Simulation summary

Q: What does r²SCAN give for In₂₁Pd₁₀Sm₄ [C2/m]?
A: The reflectance (450 nm) is 59 %, the reflectance (550 nm) is 60 %, the reflectance (633 nm) is 60 % and the reflectance (650 nm) is 60 %.

Task: estimate the r²SCAN result for D019 AlTi₃.
Answer: states at the Fermi level 0.53 per eV per atom

Q: What does r²SCAN give for Hf₃In₃Nb₂ [Immm]?
A: The mean interband ε2 from 800 to 2500 nm is 38.

Task: estimate the r²SCAN result for AgAlZn [Imm2].
Answer: elastic constant (C11) 100 GPa, elastic constant (C12) 88.8 GPa, elastic constant (C13) 61.9 GPa, elastic constant (C22) 115 GPa, elastic constant (C23) 77.5 GPa and elastic constant (C33) 215 GPa

Task: estimate the r2SCAN+rVV10 result for CuO₇Se₂V [P2₁/c].
Answer: electron mass within layers 9.1 m_e, electron density of states mass 9.0 m_e, effective density of conduction states at 300 K 6.8e+20 per cm³, distance to the next conduction band of its spin 0.00 eV, hole mass 14 m_e and hole mass within layers 9.4 m_e

Task: estimate the r2SCAN+rVV10 result for Br₃CsHg [Pm3̄m].
Answer: bulk modulus 31 GPa

Task: estimate the r2SCAN+rVV10 result for Bi₂CuHfS₅ [Cmc2₁].
Answer: states at the Fermi level per eV per atom of its element (Bi 6s) 0.005, states at the Fermi level per eV per atom of its element (Bi 6p) 0.59, states at the Fermi level per eV per atom of its element (Cu 3d) 0.029, states at the Fermi level per eV per atom of its element (Hf 5d) 0.077 and states at the Fermi level per eV per atom of its element (S 3p) 0.065

Q: What does r²SCAN give for Fe2Ni5Ir2 [C2/m]?
A: The site moments (Fe) is 3.10 μB and the site moments (Ir) is 0.45 μB.